DFT results

compound, symmetry, case, method, result
ScSbSeTe₂, -, "freestanding sheet, +2.4% biaxial strain in its plane", PBEsol, mean distance to the nearest neighbour 2.885 Å; height between the outermost atoms 6.653 Å; shortest distance from Se to its first shell of neighbours 2.874 Å; longest distance from Se to its first shell of neighbours 3.039 Å
InGaO3, R-3, "+1.6% uniaxial strain along [0001], other dimensions held", PBEsol, mean distance to the nearest neighbour 1.995 Å; shortest distance from Ga to its first shell of neighbours 1.967 Å; longest distance from Ga to its first shell of neighbours 2.075 Å
BiSbIBr₅, -, "freestanding sheet, +2.25% biaxial strain in its plane", PBE, mean distance to the nearest neighbour 2.882 Å; height between the outermost atoms 3.511 Å; shortest distance from Sb to its first shell of neighbours 2.811 Å; longest distance from Sb to its first shell of neighbours 3.066 Å
ordered Mg₀.₅Zn₀.₅SnO₂, Pmmm, on the lattice of MgCu2ZnO4, PBE, mean distance to the nearest neighbour 2.071 Å; mean distance from the Sn site to its 6 nearest neighbours 2.139 Å
ordered In₀.₅Ga₁.₅O₃, Cm, "-2.4% biaxial strain in the (100) plane, other dimensions held", PBEsol, mean distance to the nearest neighbour 1.897 Å; shortest distance from Ga to its first shell of neighbours 1.796 Å; longest distance from Ga to its first shell of neighbours 2.086 Å
ZrSiC2, R3m, "+3.6% biaxial strain in the (0001) plane, other dimensions held", PBEsol, mean distance to the nearest neighbour 2.006 Å; shortest distance from C to its first shell of neighbours 1.912 Å; longest distance from C to its first shell of neighbours 2.149 Å
TiWS₂Se₂, -, freestanding sheet, PBE, mean distance to the nearest neighbour 2.462 Å; height between the outermost atoms 3.271 Å; lattice constant a 3.309 Å; lattice constant b 5.829 Å; mean distance from the Ti site to its 6 nearest neighbours 2.497 Å
ordered Ge₀.₄Si₀.₆, C2/m, "+2% biaxial strain in the (001) plane, other dimensions held", r2SCAN, mean distance to the nearest neighbour 2.398 Å; shortest distance from Si to its first shell of neighbours 2.373 Å; longest distance from Si to its first shell of neighbours 2.447 Å
zircon-type ZrSiO₄, -, "+1.5% biaxial strain in the (100) plane, other dimensions held", r2SCAN, mean distance to the nearest neighbour 1.721 Å; shortest distance from O to its first shell of neighbours 1.637 Å; longest distance from O to its first shell of neighbours 1.638 Å
ordered Ta₀.₇₅Nb₀.₂₅N, C2, +2.25% shear strain between [010] and [100], r2SCAN, mean distance to the nearest neighbour 2.203 Å; shortest distance from Nb to its first shell of neighbours 2.207 Å; longest distance from Nb to its first shell of neighbours 2.290 Å
TaVO5, P21/m, "+3% biaxial strain in the (010) plane, other dimensions held", r2SCAN, mean distance to the nearest neighbour 1.795 Å; shortest distance from Ta to its first shell of neighbours 1.826 Å; longest distance from Ta to its first shell of neighbours 2.330 Å
ordered Cd₀.₅Zn₀.₅O, P4̄m2, on the lattice of MgZnO2, LDA, mean distance to the nearest neighbour 1.926 Å; mean distance from the Cd site to its 4 nearest neighbours 2.052 Å
ordered Ta₀.₅Nb₀.₅P, Imm2, +1.5% shear strain between [010] and [001], PBE, mean distance to the nearest neighbour 2.531 Å; shortest distance from Ta to its first shell of neighbours 2.524 Å; longest distance from Ta to its first shell of neighbours 2.550 Å
Er₂CuAl₃, R3̄m, "+1.6% uniaxial strain along [0001], other dimensions held", LDA, mean distance to the nearest neighbour 2.814 Å; shortest distance from Cu to its first shell of neighbours 2.657 Å; longest distance from Cu to its first shell of neighbours 2.657 Å
MnFePd2, I-4m2, on the lattice of MnFeNi2, PBE, mean distance to the nearest neighbour 2.512 Å; mean distance from the Pd site to its 12 nearest neighbours 2.557 Å
SnSi2, Imma, on the lattice of GeSi2, PBEsol, mean distance to the nearest neighbour 2.331 Å; mean distance from the Sn site to its 4 nearest neighbours 2.532 Å
HfZr₅N₆, Pmmm, +1.8% shear strain between [010] and [100], PBEsol, mean distance to the nearest neighbour 2.262 Å; shortest distance from Zr to its first shell of neighbours 2.268 Å; longest distance from Zr to its first shell of neighbours 2.303 Å
CdNiPCl, I4̄m2, on the lattice of MgNiPCl, PBE, mean distance to the nearest neighbour 2.397 Å; mean distance from the Cd site to its 5 nearest neighbours 2.487 Å
Zr₄Al₃C₆, P6₃/mmc, +1.2% shear strain between [0001] and [11-20], PBEsol, mean distance to the nearest neighbour 2.157 Å; shortest distance from Al to its first shell of neighbours 1.924 Å; longest distance from Al to its first shell of neighbours 2.051 Å
ordered Mg₀.₅Zn₀.₅O, P6̄m2, "-1.5% biaxial strain in the (10-10) plane, other dimensions held", PBEsol, mean distance to the nearest neighbour 1.991 Å; shortest distance from Zn to its first shell of neighbours 1.991 Å; longest distance from Zn to its first shell of neighbours 2.108 Å
ordered Ba₀.₅Sr₀.₅TaO₃, Amm2, on the lattice of BaSrRu2O6, PBE, mean distance to the nearest neighbour 2.146 Å; mean distance from the Ta site to its 6 nearest neighbours 2.065 Å
Ca₃SiSe, Imma, "-3% biaxial strain in the (001) plane, other dimensions held", r2SCAN, mean distance to the nearest neighbour 2.802 Å; shortest distance from Si to its first shell of neighbours 2.881 Å; longest distance from Si to its first shell of neighbours 2.992 Å
Sr2HfTiO6, Pmm2, "+3% biaxial strain in the (100) plane, other dimensions held", PBEsol, mean distance to the nearest neighbour 2.092 Å; shortest distance from Hf to its first shell of neighbours 2.011 Å; longest distance from Hf to its first shell of neighbours 2.169 Å
WMoSe4, -, "sheet, +1.5% biaxial strain in its plane", LDA, mean distance to the nearest neighbour 2.518 Å; height between the outermost atoms 3.293 Å; shortest distance from W to its first shell of neighbours 2.516 Å; longest distance from W to its first shell of neighbours 2.521 Å
lead bromide, -, freestanding sheet, PBEsol, mean distance to the nearest neighbour 3.027 Å; height between the outermost atoms 3.337 Å; lattice constant a 4.374 Å; mean distance from the Br site to its 3 nearest neighbours 3.027 Å
RbLiTa2O6, R32, on the lattice of KLiTa2O6, PBEsol, mean distance to the nearest neighbour 2.078 Å; mean distance from the Rb site to its 12 nearest neighbours 2.785 Å
ordered Ba₀.₅Ca₀.₅WO₄, I4̄, on the lattice of BaSrW2O8, PBEsol, mean distance to the nearest neighbour 1.941 Å; mean distance from the Ca site to its 8 nearest neighbours 2.600 Å
Ni₂Cu₃, R3̄m, "+3% uniaxial strain along [0001], other dimensions held", PBEsol, mean distance to the nearest neighbour 2.481 Å; shortest distance from Cu to its first shell of neighbours 2.481 Å; longest distance from Cu to its first shell of neighbours 2.581 Å
ordered Mg₀.₂₅Cd₀.₂₅Zn₀.₅O, P3m1, "+2% uniaxial strain along [11-20], other dimensions held", PBE, mean distance to the nearest neighbour 2.027 Å; shortest distance from Zn to its first shell of neighbours 1.998 Å; longest distance from Zn to its first shell of neighbours 2.052 Å
zirconium monosilicide, Pnma, on the lattice of TiSi, PBE, mean distance to the nearest neighbour 2.472 Å; mean distance from the Zr site to its 7 nearest neighbours 2.632 Å
Cu₄BiAs₃S₄, Pm, "+1.6% biaxial strain in the (001) plane, other dimensions held", PBEsol, mean distance to the nearest neighbour 2.310 Å; shortest distance from As to its first shell of neighbours 2.293 Å; longest distance from As to its first shell of neighbours 2.575 Å
RuNiSi₄, P4/mmm, "+3% biaxial strain in the (110) plane, other dimensions held", PBE, mean distance to the nearest neighbour 2.425 Å; shortest distance from Si to its first shell of neighbours 2.410 Å; longest distance from Si to its first shell of neighbours 3.070 Å